{"compound": "dissociative attachment process e + RhI(CO)3 → I + Rh(CO)3⁻ in the gas phase", "method": "ωB97M-V//ωB97X-D3(BJ)", "remark": "not checked against measurements", "thermochemical reaction threshold ΔE(0 K) [eV]": 0.52}
{"compound": "the gas-phase dissociative electron attachment e⁻ + Hf(OMe)3 → Hf(OMe)2 + OCH3⁻", "method": "CCSD(T)//ωB97X-D3(BJ)", "remark": "not checked against measurements", "thermochemical reaction threshold ΔE(0 K) [eV]": 3.27}
{"compound": "the gas-phase ion-pair formation e⁻ + TiF(NH2) → Ti(NH2)⁺ + F⁻ + e⁻", "method": "PBE0-D3(BJ)//ωB97X-D3(BJ)", "remark": "not checked against measurements", "thermochemical reaction threshold ΔE(0 K) [eV]": 9.41}
{"compound": "gas-phase ion-pair formation e⁻ + PhNHMe → C6H6N⁺ (SMILES [NH]c1ccccc1) + CH3⁻ + e⁻", "system": "parent molecule: N-methylaniline", "method": "CCSD(T)//ωB97X-D3(BJ)", "remark": "not checked against measurements", "thermochemical reaction threshold ΔE(0 K) [eV]": 10.97}
{"compound": "dissociative ionization of gaseous SiF3(NCO) by electron impact to give SiF3 + NCO⁺ + 2 e⁻", "method": "CCSD(T)//ωB97X-D3(BJ)", "remark": "not checked against measurements", "thermochemical reaction threshold ΔE(0 K) [eV]": 17.21}
{"compound": "gas-phase dissociative electron attachment e⁻ + GaMe(OMe)2 → Ga(OMe)2 + CH3⁻", "method": "ωB97M-V//ωB97X-D3(BJ)", "remark": "not checked against measurements", "thermochemical reaction threshold ΔE(0 K) [eV]": 3.21}
{"compound": "gas-phase dissociative ionization e⁻ + HfPhCl3 → HfCl3⁺ + Ph + 2 e⁻", "method": "PBE0-D3(BJ)//ωB97X-D3(BJ)", "remark": "not checked against measurements", "thermochemical reaction threshold ΔE(0 K) [eV]": 11.51}
{"compound": "gas-phase dissociative ionization e⁻ + ZrEt4 → ZrEt3⁺ (rearranged) + C2H5 + 2 e⁻", "method": "ωB97M-V//ωB97X-D3(BJ)", "remark": "not checked against measurements", "thermochemical reaction threshold ΔE(0 K) [eV]": 7.87}
{"compound": "gas-phase dissociative electron attachment e⁻ + SbH2Et → SbH2⁻ + C2H5", "method": "B2GP-PLYP-D3(BJ)//ωB97X-D3(BJ)", "remark": "not checked against measurements", "thermochemical reaction threshold ΔE(0 K) [eV]": 0.97}
{"compound": "gas-phase dissociative ionization e⁻ + AlMe2Ph → AlMe2⁺ + Ph + 2 e⁻", "method": "r²SCAN-D4//ωB97X-D3(BJ)", "remark": "not checked against measurements", "thermochemical reaction threshold ΔE(0 K) [eV]": 9.97}
{"compound": "gas-phase DEA reaction FeBr2(CO)4 + e⁻ → FeBr(CO)4 + Br⁻", "method": "PBE0-D3(BJ)//ωB97X-D3(BJ)", "remark": "not checked against measurements", "thermochemical reaction threshold ΔE(0 K) [eV]": -1.27}
{"compound": "gas-phase dissociative ionization e⁻ + Ru(C6H6)(C4H6) → Ru(C6H6) + 1,3-C4H6⁺ + 2 e⁻", "system": "ligand: butadiene", "method": "r²SCAN-D4//ωB97X-D3(BJ)", "remark": "not checked against measurements", "thermochemical reaction threshold ΔE(0 K) [eV]": 12.26}
{"compound": "the gas-phase dissociative ionization e⁻ + GaCl2(OH) → GaCl(OH)⁺ + Cl + 2 e⁻", "method": "r²SCAN-D4//ωB97X-D3(BJ)", "remark": "not checked against measurements", "thermochemical reaction threshold ΔE(0 K) [eV]": 12.24}
{"compound": "gas-phase ion-pair formation e⁻ + Ga(EtCp) → Ga⁺ + EtCp⁻ + e⁻", "method": "ωB97M-V//ωB97X-D3(BJ)", "remark": "not checked against measurements", "thermochemical reaction threshold ΔE(0 K) [eV]": 7.76}
{"compound": "polar dissociation of an isolated IrF3Cl molecule to IrF3⁺ and Cl⁻ by electron impact", "method": "CCSD(T)//ωB97X-D3(BJ)", "remark": "not checked against measurements; includes a large, rough spin-orbit shift; a ground state's spin is unsure", "thermochemical reaction threshold ΔE(0 K) [eV]": 10.13}
{"compound": "dissociative ionization of gaseous Zr(NH2)3 by electron impact to give Zr(NH2)2 + NH2⁺ + 2 e⁻", "method": "CCSD(T)//ωB97X-D3(BJ)", "remark": "not checked against measurements; a ground state's spin is unsure", "thermochemical reaction threshold ΔE(0 K) [eV]": 15.65}
{"compound": "gas-phase dissociative ionization e⁻ + MoCp(OH) → Mo(OH) + Cp⁺ + 2 e⁻", "method": "B2GP-PLYP-D3(BJ)//ωB97X-D3(BJ)", "remark": "not checked against measurements", "thermochemical reaction threshold ΔE(0 K) [eV]": 12.54}
{"compound": "gas-phase DEA pathway of SiCl3(OH) with SiCl3⁻ as the ionic fragment and OH as the neutral fragment", "method": "CCSD(T)//ωB97X-D3(BJ)", "remark": "not checked against measurements", "thermochemical reaction threshold ΔE(0 K) [eV]": 2.67}
{"compound": "gas-phase dissociative electron attachment e⁻ + AlH(iBu) → Al(iBu) + H⁻", "method": "PBE0-D3(BJ)//ωB97X-D3(BJ)", "remark": "not checked against measurements", "thermochemical reaction threshold ΔE(0 K) [eV]": 1.50}
{"compound": "the gas-phase ion-pair formation e⁻ + WCp2H2 → WCpH2⁺ + Cp⁻ + e⁻", "method": "B2GP-PLYP-D3(BJ)//ωB97X-D3(BJ)", "remark": "not checked against measurements", "thermochemical reaction threshold ΔE(0 K) [eV]": 10.77}
{"compound": "gas-phase ion-pair formation e⁻ + GeCl2(OtBu) → GeCl2⁻ + OtBu⁺ (rearranged) + e⁻", "method": "B2GP-PLYP-D3(BJ)//ωB97X-D3(BJ)", "remark": "not checked against measurements", "thermochemical reaction threshold ΔE(0 K) [eV]": 6.28}
{"compound": "gas-phase DI channel e⁻ + InH3(PH3) → 2e⁻ + InH2(PH3)⁺ + H", "method": "r²SCAN-D4//ωB97X-D3(BJ)", "remark": "not checked against measurements", "thermochemical reaction threshold ΔE(0 K) [eV]": 8.91}
{"compound": "the gas-phase dissociative electron attachment e⁻ + SnH2(NMe2) → SnH2⁻ + NMe2", "method": "PBE0-D3(BJ)//ωB97X-D3(BJ)", "remark": "not checked against measurements", "thermochemical reaction threshold ΔE(0 K) [eV]": 0.36}
{"compound": "gas-phase ion-pair formation e⁻ + MoCp(allyl)(CO)2 → Mo(allyl)(CO)2⁺ + Cp⁻ + e⁻", "method": "r²SCAN-D4//ωB97X-D3(BJ)", "remark": "not checked against measurements", "thermochemical reaction threshold ΔE(0 K) [eV]": 9.72}
{"compound": "gas-phase ion-pair formation e⁻ + Te(iPr)F → TeF⁻ + iPr⁺ + e⁻", "method": "CCSD(T)//ωB97X-D3(BJ)", "remark": "not checked against measurements", "thermochemical reaction threshold ΔE(0 K) [eV]": 7.47}
{"compound": "gas-phase dissociative ionization e⁻ + ZnMe2(NHMe2) → ZnMe2⁺ + HNMe2 + 2 e⁻", "method": "B2GP-PLYP-D3(BJ)//ωB97X-D3(BJ)", "remark": "not checked against measurements", "thermochemical reaction threshold ΔE(0 K) [eV]": 9.31}
{"compound": "gas-phase dissociative electron attachment e⁻ + W(CO)5(CNMe) → W(CO)5⁻ + CNMe", "system": "CNMe: methyl isocyanide", "method": "r²SCAN-D4//ωB97X-D3(BJ)", "remark": "not checked against measurements", "thermochemical reaction threshold ΔE(0 K) [eV]": -0.12}
{"compound": "dissociative ionization of gaseous RuF(CO) by electron impact to give RuF + CO⁺ + 2 e⁻", "method": "r²SCAN-D4//ωB97X-D3(BJ)", "remark": "not checked against measurements", "thermochemical reaction threshold ΔE(0 K) [eV]": 16.29}
{"compound": "the gas-phase ion-pair formation e⁻ + IrCp(N2) → Ir(N2)⁺ + Cp⁻ + e⁻", "method": "r²SCAN-D4//ωB97X-D3(BJ)", "remark": "not checked against measurements", "thermochemical reaction threshold ΔE(0 K) [eV]": 10.43}
{"compound": "gas-phase dissociative electron attachment e⁻ + Ge(OH)(dmap) → Ge(OH)⁻ + dmap", "system": "dmap: 1-dimethylamino-2-propoxo", "method": "B2GP-PLYP-D3(BJ)//ωB97X-D3(BJ)", "remark": "not checked against measurements", "thermochemical reaction threshold ΔE(0 K) [eV]": 4.11}
{"compound": "gas-phase dissociative ionization e⁻ + SiMe3(OAc) → SiMe3 + OAc⁺ (rearranged) + 2 e⁻", "method": "B2GP-PLYP-D3(BJ)//ωB97X-D3(BJ)", "remark": "not checked against measurements", "thermochemical reaction threshold ΔE(0 K) [eV]": 12.86}
{"compound": "the gas-phase ion-pair formation e⁻ + tBuNHNH2 → (CH3)2CNHNH2⁺ + CH3⁻ + e⁻", "system": "parent molecule: tert-butylhydrazine", "method": "r²SCAN-D4//ωB97X-D3(BJ)", "remark": "not checked against measurements", "thermochemical reaction threshold ΔE(0 K) [eV]": 8.35}